{"compound": "SrFePbBi", "space_group": "#139", "method": "LDA", "remark": "not the ground state", "magnetic moment [μ_B/atom]": 0.6}
{"compound": "VHf₂NbO₈", "space_group": "#35", "method": "LDA", "magnetic moment [μ_B/atom]": 0.2}